Computed values

Within DFT-r2SCAN, Zr on Sn's site in rutile SnO2 (P42/mnm) (neutral) is found to have a distance of the zirconium atom from its nominal lattice position of 0.00 Å.
Within DFT-r2SCAN, boron-site zirconium (Zr_B) in cubic boron arsenide (F4̄3m) (q = +1, with off-site relaxation of the zirconium atom) is found to have a distance of the zirconium atom from its nominal lattice position of 0.99 Å.